First-principles data

r2SCAN gives nickel beryllide (NiBe) [Pm3̄m, cubic] a root-mean-square Fermi velocity of 4.92 10⁵ m/s, a plasma frequency along a of 6.59 eV, a plasma frequency along b of 6.59 eV and a plasma frequency along c of 6.59 eV. HSE06+D3 gives In₂NH₂S₂F [C2/m, monoclinic] a calculated band gap of 1.91 eV. r2SCAN+rVV10 predicts that a neutral Cs vacancy in Cs3TeSe [P-6] has a change of the net moment by a vacancy of 0.39 μB. r2SCAN predicts that kyanite (Al₂SiO₅) has an energy of formation of -3.21 eV/atom. In experiments on it, the formation enthalpy is -2594 kJ/mol (kyanite, 298 K). r2SCAN+U+rVV10 predicts that Fe(NO3)2 [Pbca] has a net moment of 0.44 μB/atom. r2SCAN predicts that Ba₂Sc₂B₄O₁₁ [C2/c, monoclinic] has an energy of formation of -3.13 eV/atom. HSE06 predicts that the magnesium tin selenide Mg₂SnSe₄ [P2/m, monoclinic] has a calculated band gap of 0.97 eV. r2SCAN predicts that the magnesium chromium telluride MgCr₉Te₁₀ [P3̄m1, trigonal] has a net moment of 1.80 μB/atom. r2SCAN gives GaB₃₁N₃₂ [P4̄3m, cubic] a volume of 6.0 Å³/atom. r2SCAN predicts that lanthanum orthotellurate (La₂TeO₆) [P2/c, monoclinic] has a net moment of 0.00 μB/atom. r2SCAN predicts that the point defect V_Zr× in zirconium nitride Zr₅N₆ [Cmcm, orthorhombic] has an energy of a vacancy of the least electronegative element of 3.23 eV and a change of the net moment by a vacancy of 0.00 μB. r2SCAN+rVV10 gives RaZn3O4 [P2/c] an energy of formation of -1.87 eV/atom.